amorphous oxide of Ga and Zn in the atomic ratio 2:1, O atom (bonded to 3 Ga; 3.97 Å from the defect) at an O vacancy with one H 3.5 Å away (charge -1; as H on metal; the missing O was bonded to 2 Ga and 1 Zn; the metals nearest to the vacant site are Ga at 1.3 Å, Ga at 1.8 Å, Zn at 2.1 Å, Ga at 3.2 Å and Ga at 3.5 Å) / r2SCAN meta-GGA (remark: not checked against measurements; a learned potential made the glass; metals trap two of the electrons; without the cell's charged background, about 0.2 eV higher per unit of positive charge; with the core hole its sign may differ) / initial-state O 1s binding-energy shift (relative to its element's mean in the defect-free film): 0.36 eV / initial-state O 1s binding-energy shift (relative to the same atom without the defect): -0.03 eV
amorphous oxide of In and Zn in the atomic ratio 2:1, O atom (bonded to 4 In and 1 Zn; 3.48 Å from the defect) at interstitial H (charge +1; as a hydroxyl; nearest metals In at 2.6 Å, In at 2.6 Å, In at 2.6 Å, In at 2.7 Å and Zn at 2.8 Å) / r2SCAN meta-GGA (remark: not checked against measurements; a learned potential made the glass; includes a lasting rearrangement of the glass; without the cell's charged background, about 0.2 eV higher per unit of positive charge; with the core hole its sign may differ) / initial-state O 1s binding-energy shift (relative to its element's mean in the defect-free film): 0.22 eV / initial-state O 1s binding-energy shift (relative to the same atom without the defect): 0.15 eV
amorphous In-Ga-Zn-O (In:Ga:Zn = 1:4:1), O atom (bonded to 1 In and 2 Ga; 2.60 Å from the defect) at an O vacancy holding one H (charge -1; as H on metal; the missing O was bonded to 2 Ga and 1 Zn; nearest metals Zn at 1.6 Å, Ga at 1.7 Å, Ga at 1.9 Å, Ga at 3.2 Å and Ga at 3.2 Å) / r2SCAN meta-GGA (remark: not checked against measurements; a learned potential made the glass; metals trap two of the electrons, and in HSE06 such forms are almost never as stable as charge +1; without the cell's charged background, about 0.2 eV higher per unit of positive charge; with the core hole its sign may differ) / initial-state O 1s binding-energy shift (relative to its element's mean in the defect-free film): -0.61 eV / initial-state O 1s binding-energy shift (relative to the same atom without the defect): -0.34 eV
amorphous oxide of In and Zn in the atomic ratio 1:2, O atom (bonded to 3 In and 1 Zn; 3.06 Å from the defect) at interstitial H (charge +1; as a hydroxyl; nearest metals Zn at 2.4 Å, Zn at 2.5 Å, Zn at 2.6 Å, Zn at 2.7 Å and In at 2.7 Å) / r2SCAN meta-GGA (remark: not checked against measurements; a learned potential made the glass; without the cell's charged background, about 0.2 eV higher per unit of positive charge; with the core hole its sign may differ) / initial-state O 1s binding-energy shift (relative to its element's mean in the defect-free film): 0.09 eV / initial-state O 1s binding-energy shift (relative to the same atom without the defect): 0.13 eV